Calculated properties

thermal ALD of NiAl on Al-terminated NiAl(100) from Ni(CH2CHCH2)Cp, then AlH3(N(CH3)3) (doses: 10 Pa for 2 s then 100 Pa for 10 s, with 5 s purges) was studied in a mean-field microkinetic model on optB88-vdW//rev-vdW-DF2 (worse than guessing on published processes) (remark: this model missed its lab check; growth from the precursor alone may be false; the precursor already loosens a ligand as it lands; the model has no sink for the precursor's carbon, so any that stays limits growth; saturation is unsure, as dense layers rebuild the surface; the cycles deposit an excess of the co-reactant's metal, off the film's composition, with solid C favoured; the co-reactant alone keeps depositing its own metal), where its net Al growth per cycle at 200 °C equals 130000 atoms/nm² and its net Ni growth per cycle at 200 °C equals 2.9 atoms/nm².
thermal ALD, film: RuAl, starting surface: RuAl(110), mixed Al/Ru termination, pulse sequence: RuO$_4$, Al(C$_2$H$_5$)$_3$ (doses: 10 Pa for 2 s then 100 Pa for 10 s, with 5 s purges) was studied in a mean-field microkinetic model on optB88-vdW//rev-vdW-DF2 (worse than guessing on published processes) (remark: this model missed its lab check; saturation is unsure, as dense layers rebuild the surface; no growth of RuAl, with solid Al2O3 favoured; that may be false, as this functional puts deposition too far uphill; the co-reactant alone keeps depositing its own metal), where its net Al growth per cycle at 300 °C equals 0.00 atoms/nm², its net Ru growth per cycle at 300 °C equals 0.00 atoms/nm², its net Al growth per cycle at 400 °C equals 0.00 atoms/nm² and its net Ru growth per cycle at 400 °C equals 0.00 atoms/nm².
Within a mean-field microkinetic model on rev-vdW-DF2 (worse than guessing on published processes), thermal Ni$_2$Al$_3$ ALD on Al-terminated Ni$_2$Al$_3$(10-11) with the amidinate precursor Ni(Me-amd)2 pulsed before the co-reactant Al(C$_2$H$_5$)$_3$ (doses: 10 Pa for 2 s then 100 Pa for 10 s, with 5 s purges, Me-amd: N,N'-dimethylacetamidinate) (remark: this model missed its lab check; growth from the precursor alone may be false; the precursor already loosens a ligand as it lands; the model has no sink for the precursor's carbon, so any that stays limits growth; saturation is unsure, as dense layers rebuild the surface; by-products leave only because the model's crowding weakens their binding; growth, off the film's composition, with solid C favoured; the co-reactant alone keeps depositing its own metal; not yet steady) is found to have a net Al growth per cycle at 400 °C of 0.91 atoms/nm² and a net Ni growth per cycle at 400 °C of 0.92 atoms/nm².
Within a mean-field microkinetic model on optB88-vdW//rev-vdW-DF2 (worse than guessing on published processes), thermal ALD of CuAl on Al/Cu-terminated η2-CuAl(001) (axes b < c < a) from Cu(acac)2, then AlCl3, then H2 (doses: 10 Pa for 2 s then 100 Pa for 10 s then 100 Pa for 10 s, with 5 s purges, acac: acetylacetonate) (remark: this model missed its lab check; growth from the precursor alone may be false; the precursor already loosens a ligand as it lands; the model has no sink for the precursor's carbon, so any that stays limits growth; saturation is unsure, as dense layers rebuild the surface; no growth of CuAl, with solid Al2O3 favoured; that may be false, as this functional puts deposition too far uphill; not yet steady) is found to have a net Al growth per cycle at 300 °C of -0.018 atoms/nm² and a net Cu growth per cycle at 300 °C of 0.00 atoms/nm².
Within a mean-field microkinetic model on RPBE//rev-vdW-DF2 (worse than guessing on published processes), thermal ALD of ZrAl$_3$ from ZrBr$_4$ first and Al(CH$_3$)$_3$ second, on an Al-terminated ZrAl$_3$(110) surface with the D023 structure (doses: 10 Pa for 2 s then 100 Pa for 10 s, with 5 s purges) (remark: this model missed its lab check; saturation is unsure, as dense layers rebuild the surface; no growth of ZrAl3, with solid C favoured; that may be false, as this functional puts deposition too far uphill; the co-reactant alone keeps depositing its own metal; not yet steady) is found to have a net Al growth per cycle at 300 °C of 0.28 atoms/nm² and a net Zr growth per cycle at 300 °C of 0.00 atoms/nm².
Within a mean-field microkinetic model on r2SCAN+rVV10//rev-vdW-DF2 (worse than guessing on published processes), thermal ALD of CuAl2 on Al/Cu-terminated θ-CuAl2(101) from [CuI]3, then Al(CH3)3 (doses: 10 Pa for 2 s then 100 Pa for 10 s, with 5 s purges) (remark: this model missed its lab check; growth may be false or begin too cold, as the functionals may put it too far downhill; growth from the precursor alone may be false; saturation is unsure, as dense layers rebuild the surface; the cycles deposit an excess of the co-reactant's metal, with solid C favoured; the co-reactant alone keeps depositing its own metal; not yet steady) is found to have a net Al growth per cycle at 400 °C of 47 atoms/nm² and a net Cu growth per cycle at 400 °C of 0.0063 atoms/nm².
Within a mean-field microkinetic model on optB88-vdW//rev-vdW-DF2 (worse than guessing on published processes), thermally activated atomic layer deposition of TiAl on (110)-oriented, aluminum-terminated gamma TiAl via a TiI4–Al(CH3)3 pulse sequence (doses: 10 Pa for 2 s then 100 Pa for 10 s, with 5 s purges) (remark: this model missed its lab check; saturation is unsure, as dense layers rebuild the surface; no growth of TiAl, with solid TiC favoured; that may be false, as this functional puts deposition too far uphill) is found to have a net Al growth per cycle at 300 °C of 0.029 atoms/nm² and a net Ti growth per cycle at 300 °C of 0.00 atoms/nm².